We ran DFT (LDA) on Ca-doped m-HfO2 (P21/c), 6.25 cat% Ca, with 3.12% compensating O vacancies (on a (001) polar-phase template at -2% epitaxial strain, in its own energetically favored orientation, one Hf30Ca2O62 quasirandom configuration) (remark: not checked against measurements) and found that its mean static permittivity (at fixed strain) is 16.2, its static permittivity normal to the film (at fixed strain, with its long axis along the film's normal and its twofold axis in the film's plane) is 14.3, its mean optical permittivity is 4.89, its lowest principal static permittivity (at fixed strain) is 14.0, its middle principal static permittivity (at fixed strain) is 17.0 and its highest principal static permittivity (at fixed strain) is 17.6. We ran PBE0-D3(BJ) on the gas-phase reaction SiH3(NH2) → SiH2(NH2) + H and found that its Si-H distance to the leaving ligand in the reactant is 1.493 Å, its total Wiberg-Mayer bond order to the leaving ligand is 0.89, its relaxed force constant of the bond that breaks is 270 N/m, its Bader charge on the leaving ligand in the reactant is -0.69 e and its electronic dissociation energy to unrelaxed fragments is 377 kJ/mol. We ran r2SCAN+rVV10 on the reaction Si-CH3 + H2 → Si-H + CH4 of one molecule with one Si-CH3 bond in amorphous SiCN:H with a hydrogen content of 39 at.% (simulation cell Si36N22C28H54) (at one 1.87 Å bond picked as typical, with the attacked Si bonded to 1 H and 3 C, and the leaving C to 3 H and 1 Si at angles of 105°, 113° and 114° to the bond, at the transition state) (remark: the glass is a bond-switching model; other bonds change too) and found that its Bader charge of the attacked Si is 2.78 e, its Bader charge of the leaving C is -0.48 e, its Bader charge of the molecule's attacking H is -0.50 e and its Bader charge of the transferred H is 0.09 e. When the gas-phase dissociation Cu(OAc)2⁺ → Cu(OAc) + OAc⁺ (rearranged) is calculated with ωB97M-V//ωB97X-D3(BJ) (remark: not checked against measurements), the dissociation energy at 0 K is 1.96 eV. We ran HSE06 ΔSCF on r2SCAN geometries on a Zn atom (neighbours O at 1.90, 1.91 and 2.12 Å; H at 1.63 Å; nearest metal Ga at 3.00 Å; 1.63 Å from the defect) at an O vacancy holding two H (charge 0; as two H on metals; the missing O was bonded to 2 Ga and 1 Zn; nearest metals Ga at 1.7 Å, Ga at 1.9 Å, Zn at 2.0 Å, Zn at 3.8 Å and In at 3.9 Å) in amorphous InGaZnO4 (remark: not checked against measurements; a learned potential made the glass) and found that its core-level Zn 2p binding-energy shift (relative to its element's mean in the defect-free film) is 0.43 eV. We ran r2SCAN + Boltzmann transport with a constant mean free path on L12 Pt3Ag in Pm-3m (r2SCAN structure) (remark: this method missed its lab check) and found that its apparent carrier density from the size of the mean Hall coefficient at 295 K is 7.59 ×10²² cm⁻³ and its Hall mobility at 295 K per nm of mean free path is 1.18 cm²/(V s). When a hydroxyl's O at an O vacancy holding two H (charge +2) in amorphous In-Zn oxide (In:Zn = 1:1) is calculated with HSE06 on r2SCAN geometries (remark: such values missed their lab check; a learned potential made the glass; some sites aren't minima in HSE06), the size of the quadrupole coupling C_Q of ¹⁷O (mean over 4 sites) is 5.07 MHz, the size of the quadrupole coupling C_Q of ¹⁷O (lowest of 4 sites) is 4.04 MHz, the size of the quadrupole coupling C_Q of ¹⁷O (highest of 4 sites) is 5.85 MHz and the scatter (1σ) of the size of the quadrupole coupling C_Q of ¹⁷O (over 4 sites) is 0.82 MHz. When the reaction [C4H10N]* + Ru(EtCp)2 → EtCp* + [C4H10N]Ru(EtCp) (Ru(EtCp)2 = bis(ethylcyclopentadienyl)ruthenium) at a full inhibitor layer of butylamine (bound by BuNH2 → C4H10N* + ½ H2; 6.1 per nm²) on bare Cu(111) (1.48 nm² cell) is calculated with rev-vdW-DF2//r2SCAN+rVV10 (remark: not checked against measurements; a surface atom is drawn up, over an unknown barrier; an inhibitor lifts off the surface, over an unknown barrier; from a constrained structure, not a true saddle), the transition-state energy (relative to the separated reactants) is 5.28 eV and the activation barrier (from the adsorbed state) is 5.65 eV. When an O vacancy with added N near the interface of amorphous HfO2 on monolayer WSe2 (2.0 Å from interface 1 on the amorphous HfO2 side) is calculated with HSE06+D3(BJ) (remark: one site in one model), the net spin moment (charge state +1) is 0.00 μB, the length of the N atom's shortest bond, to O (charge state +1) is 1.455 Å and the intrinsic atomic orbital (IAO) charge of the N atom (charge state +1) is -0.57 e. We ran ωB97X-D3(BJ) on gaseous GaH2(SMe)⁺ (doublet, cation of: dihydrido(methanethiolato)gallium) and found that its zero-point energy is 1.408 eV, its lowest harmonic wavenumber is 17 cm-1 and its highest harmonic wavenumber is 3193 cm-1. When an unsupported (111) nanosheet comprising 2 cationic layers of orthorhombic Pca21-Hf0.5Zr0.5O2 (polar c axis, layer-by-layer Hf/Zr ordering, coverage of 4 H2O on each face with 1 H⁺ relocated from the positive to the negative face, both per 45 Å²) is calculated with r2SCAN+rVV10 (remark: not checked against measurements), the change from the bulk in the spacing between cation layers 1 and 2 (counted from the polarization's positive face) is -0.2 %. We ran DFT (r2SCAN) on O substituting for Rh in an off-center position in RhSi (rhodium silicide) in P213, #198 (remark: not checked against measurements) and found that its formation energy relative to that of O's most stable site (extreme Rh-rich limit, where a native defect costs no energy) is 1.65 eV, its formation energy relative to that of O's most stable site (extreme Si-rich limit, where a native defect costs no energy) is 0.00 eV and its formation energy relative to that of O's most stable site (chemical potentials midway between their two extremes) is 0.00 eV. We ran r2SCAN+rVV10 on the band of the wag of CH2 bonded to C and Si (mixed with the rock of CH3 bonded to C; one mode per cell) at the reacting site after the step Si-H* + Si(nPr)(OMe)3 → Si-Si(nPr)(OMe)2* + MeOH on H-passivated Si(100)-2×1 surface made up of H–Si–Si–H dimers (cell covering 1.2 square nanometres) (remark: not checked against measurements; this method's intensities are noisy on Si and Ge, and weak ones by twofold or more; the product may have lower forms) and found that its infrared intensity (per cell, field normal to the surface) is 0.0 km/mol. When a free-standing 1.21 nm diameter [110] nanowire of IrAl in Pm-3m (36 atoms per repeat, as Al18Ir18, 300 K, current along the wire) is calculated with RPBE on rescaled r2SCAN geometries (remark: not checked against measurements; functionals differ widely on its moments), the ballistic conductance (Fermi level shifted by -0.2 eV) is 8.83 G₀, the ballistic conductance (Fermi level shifted by -0.1 eV) is 10.1 G₀, the ballistic conductance (Fermi level shifted by +0.1 eV) is 8.30 G₀ and the ballistic conductance (Fermi level shifted by +0.2 eV) is 6.80 G₀. We ran r2SCAN+rVV10 on MoO2Cl2 on the bare ruthenium (0001) surface (0.99 intact molecules per nm²) (remark: partly dissociated, with a bond stretched by over 18%; at best metastable, as a reacted form is lower in r2SCAN+rVV10) and found that its net Bader charge on the adsorbate is -1.19 e and its work function change on adsorption is -0.17 eV. When anatase TiO2 with 1 Ba for Ti and 2 Ta for Ti in 8 formula units (lowest arrangement found, stress-free, space group P2, the ideal anatase cell's axes a ≤ b, single domain at 0 K and fixed strain) is calculated with r2SCAN+rVV10 with PBEsol's Born charges and ε∞ (remark: this method missed its lab check), the lowest principal static permittivity is 19.5, the middle principal static permittivity is 30.7 and the highest principal static permittivity is 42.1. We ran HSE06 + one-dimensional multiphonon theory on a Si-on-Ga substitution adjacent to an As-site vacancy (SiGa–VAs) in GaAs (gallium arsenide) (N↑ − N↓ equivalent to 1 μB at q = +1 and 0 μB at q = 0) (remark: one charge is never the lowest (negative U); from an extrapolated curve; near or past the s-wave limit, so it only shows fast capture; such values missed their lab check badly, and real capture can be far faster) and found that its direct multiphonon capture cross-section at 300 K (hole capture at charge 0) is 7.5e-14 cm², its direct multiphonon capture cross-section at 150 K (hole capture at charge 0) is 1.3e-13 cm², its direct multiphonon capture cross-section at 450 K (hole capture at charge 0) is 5.3e-14 cm², its direct multiphonon capture coefficient at 300 K (hole capture at charge 0) is 1.1e-06 cm³/s and its activation energy of the capture cross-section near 300 K (hole capture at charge 0) is -0.02 eV. We ran RPBE-D3//r2SCAN+rVV10 on H2S adsorbed on bare 4H-SiC(11-20) (0.93 intact molecules per nm²) (remark: the same calculation in r2SCAN+rVV10 missed its lab check; at best metastable, as a reacted form is lower in r2SCAN+rVV10) and found that its adsorption energy (negative if bound) is -1.11 eV. When the aqueous reaction HCl + Ge(OH)3(OGe(OH)3) → GeCl(OH)3 + Ge(OH)4 (undissociated molecules at 1 mol/L in pure water, no explicit solvent) is calculated with r2SCAN-D4/SMD//B3LYP-D4 (remark: checked against only a few measurements), the Gibbs energy of reaction at 25 °C is -35.3 kJ/mol. When WHCl5* on W(110) is calculated with optB88-vdW//rev-vdW-DF2 (remark: the same calculation in rev-vdW-DF2 missed its lab check; a pose with a barely broken bond is lower; some starts fell apart, so it may be short-lived), the formation energy (against W(s), HCl(g) and H2(g)) is -6.06 eV. We ran LAK ΔSCF on r2SCAN geometries on an O atom (neighbours Ga at 1.86 Å (which has 4 O), Ga at 1.93 Å (5 O), Ga at 1.99 Å (4 O); 2.18 Å from the defect) at an O vacancy holding one H (charge -1; as H on metal; the missing O was bonded to 3 Ga; nearest metals Ga at 1.9 Å, Ga at 1.9 Å, Ga at 2.3 Å, Zn at 3.2 Å and Ga at 3.3 Å) in gallium zinc oxide (amorphous, 2 Ga per 1 Zn) (remark: not checked against measurements; a learned potential made the glass; metals trap two of the electrons, and in HSE06 such forms are almost never as stable as charge +1; without the cell's charged background, about 0.2 eV higher per unit of positive charge) and found that its core-level O 1s binding-energy shift (relative to its element's mean in the defect-free film) is 0.62 eV. We ran r2SCAN ΔSCF on r2SCAN+rVV10 geometries on a C atom (in C10H24N3W; bonded to 3 H and N; one of 2 alike) of the adsorbed product of the step O-H* + W(NtBu)2(NMe2)2 → O-W(NtBu)2(NMe2)* + HNMe2 on α-cristobalite SiO2(101) slab with single (Q3) silanols at a coverage of 4.9 nm⁻² (0.61 nm⁻² coverage) (remark: its lab check passed, but had no case like this; the product may have lower forms) and found that its core-level C 1s binding energy (from the vacuum level of the adsorbate-free surface, calibrated to one measured line) is 291.23 eV. When SiMe3Cl adsorbed on fluorinated wurtzite ZnO(10-10), with 11.9 F per nm² (coverage 0.75 per nm², reacted: split into SiC3H9 (on F) and Cl (on Zn), 1 Si-Cl bond opened) is calculated with RPBE-D3//r2SCAN+rVV10 (remark: not checked against measurements; the surface is metastable, as it has a lower form; other products may be lower), the reactive adsorption energy from the gas (negative if exothermic) is -1.18 eV. When MoOCl4 adsorbed on O-precovered Mo(110) with 6.2 O atoms per nm² (1.12 nm² of surface per periodic cell) is calculated with rev-vdW-DF2 (remark: an adsorbed state may be short-lived; it may split as it lands), the shortest bond from adsorbate Mo to surface Mo is 2.61 Å, the shortest bond from adsorbate Cl to surface Mo is 2.56 Å, the shortest bond from adsorbate O to surface Mo is 2.10 Å, the longest Mo-Cl bond length within the adsorbate is 2.65 Å and the Mo-O bond length within the adsorbate is 2.14 Å. When the gas-phase reaction GaMe2(NCO) → GaMe2 + NCO is calculated with r2SCAN-D4//PBE0-D3(BJ) (remark: not checked against measurements), the bond dissociation enthalpy at 298 K is 441.1 kJ/mol. We ran optB88-vdW//rev-vdW-DF2 on SiClF2(ads) → SiClF(ads) + F(ads) on tetragonal MoSi2(110) (Mo/Si termination) (remark: not checked against measurements) and found that its reaction energy (each species adsorbed separately) is 0.75 eV. We ran r2SCAN on HSE06 geometries on C on O's site in hexagonal La2O3 in P-3m1 (charge -1, spin 1/2, on the O site with 6 La at a mean 2.73 Å, about D3d symmetry, nucleus: La with 6 O at 2.39 to 2.78 Å and 1 C at 2.73 Å, 2.73 Å from the atom with the most spin, mean of 6 alike) and found that its net spin on the atom (in its Voronoi cell) is 0.021 electrons. When CH3CH(CH3)OH adsorbed on F-precovered Ir(111) with 11.6 F atoms per nm² (1.03 nm² of surface per periodic cell) is calculated with rev-vdW-DF2, the net Bader charge on the adsorbate is 0.42 e, the work function change on adsorption is -1.51 eV and the highest harmonic wavenumber of the adsorbate is 3165 cm-1. We ran LAK on r2SCAN geometries on an O atom (bonded to 3 In; to 3 In and 1 Ga without the defect; 3.84 Å from the defect) at an O vacancy (charge +2; the missing O was bonded to 3 In; nearest metals In at 1.9 Å, In at 2.3 Å, In at 2.4 Å, In at 3.1 Å and Ga at 3.2 Å) in amorphous In-Ga oxide (In:Ga = 1:1) (remark: such values missed their lab check; a learned potential made the glass) and found that its quadrupole coupling C_Q of ¹⁷O is 4.02 MHz. We ran ωB97M-V//ωB97X-D3(BJ) on the gas-phase dissociative ionization e⁻ + Ta(NtBu)(OH)2 → Ta(NtBu)(OH)⁺ + OH + 2 e⁻ (remark: not checked against measurements) and found that its thermochemical threshold energy at 0 K is 12.17 eV. When the reaction O-H* + MoO2Cl2 → O-MoO2Cl* + HCl at a full inhibitor layer of aniline (bound by aniline + OH* → C6H6N* + H2O; 3.9 per nm²), less one molecule per cell, on OH-terminated amorphous Ta2O5 (4.7 OH nm⁻²) (at a gas pressure of 10 Pa, in a 1.27 nm² simulation cell) is calculated with transition-state theory on HSE06-D3(BJ)//r2SCAN+rVV10 (remark: not checked against measurements; one patch of a glass that a learned potential made; the slab has a lower form; with estimated vibrations), the log10 of the net rate per site in s⁻¹, ignoring competing reactions (250 °C) is 0.2, the log10 of the net rate per site in s⁻¹, ignoring competing reactions (400 °C) is 0.0 and the log10 of the net rate per site in s⁻¹, ignoring competing reactions (550 °C) is -0.1. We ran DFT-PBEsol on interstitial Na in wurtzite AlN in P63mc (in the lowest form on its migration path) (remark: depends on the cell's size; not checked against measurements) and found that its relaxation volume (charge +1, Fermi level at the valence band top) is 10.3 Å³ and its relaxation volume (charge +1, Fermi level at the conduction band bottom) is 16.9 Å³.